Ga2SSeTe [Pm] | PET-OMat-S+D3(BJ) (machine-learned potential) | volume: 24 Å³/atom
Mg3Hg4Se7 [No. 160] | PET-MAD-S 1.6 (machine-learned potential) | volume: 28 Å³/atom